According to r²SCAN, of the electrons alone, at long wavelengths, monoclinic BiScO3 has a birefringence of 0.107 and a refractive index of 2.295.
At the r²SCAN, of the electrons alone, at long wavelengths level, Hf2ZrO6 [Pca21] shows a birefringence of 0.057 and a refractive index of 2.194.
According to r²SCAN, of the electrons alone, at long wavelengths, pyrochlore Lu2Ge2O7 [Fd-3m] has a birefringence of 0.000 and a refractive index of 2.027.
According to r²SCAN, of the electrons alone, at long wavelengths, fergusonite LaNbO4 has a birefringence of 0.096 and a refractive index of 2.103. When LaNbO4 (C2/c) is measured, the refractive index is 2.2 (at 589 nm, greatest principal value).
According to HSE06, of the electrons alone, at long wavelengths, ZnInAlO4 [Cmcm] has a birefringence of 0.032 and a refractive index of 1.870.
According to r²SCAN, of the electrons alone, at long wavelengths, Ra3(AsO4)2 [P-3] has a birefringence of 0.012 and a refractive index of 1.639.
At the r²SCAN, of the electrons alone, at long wavelengths level, HfZr3O8 [I-42m] shows a birefringence of 0.126 and a refractive index of 2.233.
At the r²SCAN, of the electrons alone, at long wavelengths level, NdY2Ta3O12 [C2/c] shows a birefringence of 0.116 and a refractive index of 2.073.
According to r²SCAN, of the electrons alone, at long wavelengths, Ba5Sr2O5(O2)2 [I4/mmm] has a birefringence of 0.094 and a refractive index of 1.925.
According to HSE06, of the electrons alone, at long wavelengths, Sm2MgZrO6 [P21/c] has a birefringence of 0.055 and a refractive index of 1.996.
At the r²SCAN, of the electrons alone, at long wavelengths level, NdYAl2O6 [P2_1/m] shows a birefringence of 0.035 and a refractive index of 2.006.
According to HSE06, of the electrons alone, at long wavelengths, Sr2ZrSnSi2O10 [P-1] has a birefringence of 0.051 and a refractive index of 1.782.
At the r²SCAN, of the electrons alone, at long wavelengths level, Ba2SrO(O2)2 [I4/mmm] shows a birefringence of 0.097 and a refractive index of 1.870.
At the r²SCAN, of the electrons alone, at long wavelengths level, SrTa2O6 [Pnma] shows a birefringence of 0.189 and a refractive index of 2.114.
At the r²SCAN, of the electrons alone, at long wavelengths level, LaSc(BO3)2 [P-1] shows a birefringence of 0.106 and a refractive index of 1.872.